Calculated properties

A substitutional Er impurity at the Zr site (ErZr) in scheelite-type zirconium germanate (on 1 of 4 sublattice sites) was studied in PBEsol, where its cell spin magnetic moment equals 4 μB and its largest local magnetic moment (spin contribution) equals 3.074 μB. A (001) film of Ta10Nb (about 7 Å thick ({510} on the underlying cubic axes), with V for the outermost Ta) was studied in PBEsol, where its average DOS within approximately ±0.2 eV of the Fermi level equals 1.118 states/eV per atom. Within PET-MAD-S 1.6 (machine-learned potential), YSc5N6 (space group P2/m) is found to have a volume of 11.8 Å³/atom. The (100) face of Zn₂CuAg (space group I4̄m2) (7.4 Å slab) was studied in SCAN+rVV10 (remark: doubtful), where its work function Φ equals 4.38 eV.